1. half-Heusler LiMgBi: HSE06 with spin-orbit coupling direct–fundamental bandgap difference ΔEg in HSE06 with SOC 0.00 eV
2. Sb₂Te₂Se (P3̄m1): HSE06 with spin-orbit coupling direct–fundamental bandgap difference ΔEg in HSE06 with SOC 0.00 eV